With vdW-DF3-opt1, we obtain for rhombohedral silver iridium sulfide AgIrS2 [#166] a volume of 17.1 Å³ per atom.
Calculations on wurtzite BeS [P63mc] (at 16 GPa) with DFT-PBEsol yield a volume of 12.4 Å³ per atom.
Calculations on cubic cesium silver yttrium chloride Cs2AgYCl6 [#225] with PET-OMat-S (machine-learned potential) yield a volume of 31.9 Å³ per atom.
With DFT (LDA), we obtain for Heusler Co2FeGe [#225] (+1.2% [110] uniaxial strain) a volume of 10.9 Å³ per atom.
Calculations on CsHS [R3m] with DFT-HSE06 yield a volume of 32.0 Å³ per atom.
Calculations on In5N2PAs2 [R3m] (+1.6% biaxial strain in the (0001) plane) with DFT-HSE06 yield a volume of 22.7 Å³ per atom.
With CAM-B3LYP, we obtain for trigonal Al3AsNP [#156] a volume of 17.5 Å³ per atom.
Calculations on rhombohedral HgPb3Se3Te [#160] with DFT-PBEsol yield a volume of 30.5 Å³ per atom.
Calculations on rhombohedral lanthanum tin telluride La2Sn2Te [#166] with DFT-r2SCAN yield a volume of 32.5 Å³ per atom.
With HISS, we obtain for monoclinic ordered CuInSe0.5S0.5Te [#5] a volume of 26.4 Å³ per atom.
Calculations on trigonal ordered In0.5Ga0.5As0.75Sb0.25 [#156] (+0.5% (0001) biaxial strain) with DFT-r2SCAN yield a volume of 27.4 Å³ per atom.
Calculations on tetragonal Ru-Ni-Cu compound RuNiCu4 [#123] with SevenNet-l3i5 (machine-learned potential) yield a volume of 12.0 Å³ per atom.